DFT results

RbLiBr2 (#166) by r2SCAN+SOC -> ΔE_f -1.88 eV/atom
MgCdS2 (#160), -0.5% uniaxial deformation along [0001] by r2SCAN -> V/N 23.9 Å³/atom
FeNi5 (#65) by r2SCAN -> net magnetization 1.10 Bohr magnetons per atom
AuAlSe2 (#122) by GW (G0W0@HSE06) -> calculated band gap E_g 1.38 eV
NaCaLaH6 (P3) by HSE06 -> ΔE_f -0.55 eV/atom
CsRbO2 (#20) by PBEsol -> m_e* 1.05 m_0
NaGaIn2Br6 (#148) by HSE06 -> ΔE_f -0.99 eV/atom
Ca2MgNSb (#123) by LDA (remark: without LO-TO splitting) -> highest Γ-point phonon frequency 473 1/cm
LaCuAl2Ga (#107), (001) biaxial strain, ε = +3% by PBEsol -> minimum optical phonon frequency ω_min at the Γ point (imaginary modes negative) 95.31 1/cm
InGa3NAs3 (#6), (010) biaxial strain, ε = +1% by PBEsol -> near-Fermi-level density of states (DOS, window half-width ≈ 0.2 eV) 0.072 states/eV per atom, energy relative to the unstrained structure 2.094 meV per atom, mean biaxial stress (tension positive) 1.603 GPa
Gd3ScN (#221) by r2SCAN -> second-order elastic constant C44 50.27 GPa, largest on-site spin moment 7.215 μ_B, ν_H 0.252, longitudinal wave velocity of the polycrystalline aggregate 4.199 km/s, speed of sound (shear waves, polycrystal) 2.417 km/s, Debye temperature derived from elastic moduli 274.5 K
CaAgAl4Ge2 (#166) by PET-OMat-S (machine-learned potential) -> V/N 20.8 Å³/atom